With PBEsol, we obtain for monoclinic Sn2GeSi3N8 (Pm) ((001)-plane biaxial strain: +0.5%) an effective mass of electrons of 0.33 m_e. With rev-vdW-DF2, we obtain for h-BN an effective mass of electrons of 0.52 m_e.